[RPBE] Mg₂Rh₂PdSn₄(0001) slab (space group P3m1): adsorption energy of H by RPBE = 0.12 eV, adsorption energy of CO by RPBE = -0.73 eV, adsorption energy of H less that of CO by RPBE = 0.85 eV
[r²SCAN] Li₅AgO₃ (space group P2₁/m): energy of formation = -1.66 eV/atom
[r²SCAN] Ni3OsIr4 (space group P-4m2): energy of formation = 0.06 eV/atom
[our DFT code (PBEsol)] Si: the Si(001) surface with 1 Si and 4 H added, structure 49338b: energy from the start = 0.48 eV
[GGA-PBEsol] LiZn₂GaO₄ (space group Pc), compare: mixture: volume in PBEsol = 11.24 Å³ per atom, formation energy in PBEsol = -1.770 eV per atom
[r²SCAN] NaMgAlF₆ (space group Imma): density = 2.56 g/cm³, energy above competing phases = 36 meV/atom, cohesive energy = 4.95 eV/atom
[VASP (mBJ)] 0.7 µm of Al3InP4, doped to 1e15 cm⁻³ (remark: an upper limit): log10 of the tunnelling current at breakdown = -20 A/cm²
[HSE] Th₃N₂S₂F₂ (space group I4mm): theoretical least direct gap = 1.05 eV
[r²SCAN] Bi₂HgS₄ (space group C2/m): energy of formation = -0.36 eV/atom
[r²SCAN] Sc2CF2 (space group P-3m1): energy of formation = -2.70 eV/atom
[GGA-PBE] TiRe (B2) at Re richness 0.26: mean surface energy = 1.67 J/m², mean surface stress = 0.0619 N/m
[r2SCAN+rVV10] Be₂GeSe₄ (space group I-4): theoretical least direct gap = 1.69 eV